[Zn(C3H6NO2)(H2O)4]⁺(aq), octahedral, singlet, ligand bound by 1 amine N and 1 carboxyl O; ligand, in any protonation state: β-alaninate | B3LYP-D4/C-PCM with 12 explicit outer waters | average bond distance between Zn and the amine N of the ligand: 2.095 Å | average Zn–O(carboxyl) bond length: 2.098 Å | mean Zn–O(water) bond distance: 2.192 Å | number of H-bonds donated by the solute to the outer waters: 10 | count of accepted hydrogen bonds from outer-sphere water: 5